Computed values

polar orthorhombic (Pca21) HfO2 with Ca on 3.12% of the cation sites and compensating vacancies on 1.56% of the O sites, (111) film at +1% biaxial strain, one quasi-random Hf31CaO63 cell
functional: r2SCAN+rVV10
effective coordination number of Ca: 5.9
mean bond length of Ca: 2.303 Å
effective coordination number of Hf: 6.6
mean bond length of Hf: 2.134 Å
effective coordination number of O: 3.4
mean bond length of O: 2.136 Å

antipolar orthorhombic (Pbca) Hf0.5Zr0.5O2 with Ca on 3.12% of the cation sites and compensating vacancies on 1.56% of the O sites, clamped to the polar phase's (111) plane at -1% biaxial strain, in its own lowest orientation, one quasi-random Zr16Hf15CaO63 cell
functional: r2SCAN+rVV10
effective coordination number of Ca: 5.9
mean bond length of Ca: 2.294 Å
effective coordination number of Hf: 6.7
mean bond length of Hf: 2.123 Å
effective coordination number of Zr: 6.7
mean bond length of Zr: 2.143 Å

ZrO2:Ca (3.12 cat%) in the monoclinic P21/c phase with compensating V_O on 1.56% of sites, film constrained in plane to the (111) net of the polar phase, biaxially strained by +2%, own lowest-energy orientation, alloy modeled by one Zr31CaO63 SQS
functional: r2SCAN+rVV10
effective coordination number of Ca: 5.9
mean bond length of Ca: 2.283 Å
effective coordination number of Zr: 6.6
mean bond length of Zr: 2.138 Å
effective coordination number of O: 3.4
mean bond length of O: 2.137 Å